First-principles data

| Formula | Symmetry | Theory | Remark | Energy of mixing ΔE_mix (reference states: BaGa₂ and BaGe₂, both in space group P6/mmm) [meV per atom] |
|---|---|---|---|---|
| hexagonal BaGaGe | P6̄m2 | HSE06 hybrid DFT | doubtful: the cell and its end members may not have kept one structure | -92.10 |
| hexagonal Ba₄GaGe₇ | P6̄m2 | vdW-DF-C09 | doubtful: it includes the strain energy of another functional's geometry | -7.456 |